Calculated properties

Q: What does r2SCAN+rVV10 give for the reaction Ge-O + CH3OH → Ge-OCH3 + H-O of one molecule with one Ge-O bond in amorphous phase of GeO2 (one 1.77-Å bond, selected as giving a low product energy, whose attacked Ge carries 4 O and whose leaving O carries 2 Ge set at 111° to the bond, molecule beside it prior to reaction) (remark: a learned potential made the glass; other bonds change too)?
A: The net Bader charge of the germanium atom under attack is 2.55 e, the Bader effective charge of the departing O atom is -1.20 e, the QTAIM charge of the molecule's O atom is -1.22 e and the partial charge (Bader) on the transferred H is 0.67 e.